Calculations on the O atom (of those within 4 Å) whose 1s level changes most at an O vacancy holding one H (charge -1; with two electrons trapped on metals) in amorphous 2:3:1 indium-gallium-zinc oxide with LAK on r2SCAN geometries (remark: such values missed their lab check; a learned potential made the glass; some sites may ionize in a larger cell; some sites aren't minima in HSE06; some sites include a lasting rearrangement of the glass; most sites are probably less stable than at charge +1) yield a size of the quadrupole coupling C_Q of ¹⁷O (mean over the 6 sites where it's bonded to 2 In, 1 Ga and 1 Zn) of 2.53 MHz, a size of the quadrupole coupling C_Q of ¹⁷O (mean over the 3 sites where it's bonded to 1 In and 2 Ga) of 5.27 MHz and a size of the quadrupole coupling C_Q of ¹⁷O (mean over the 3 sites where it's bonded to 1 In, 1 Ga and 1 Zn) of 3.70 MHz.